DFT results

compound, space group, system, theory, remark, surface energy per unit area [J m-2]
(101) GaAuSe2 surface, "P42/m, No. 84", 4.4 Å film, r²SCAN+SOC, doubtful: it includes the strain energy of another functional's geometry, 0.28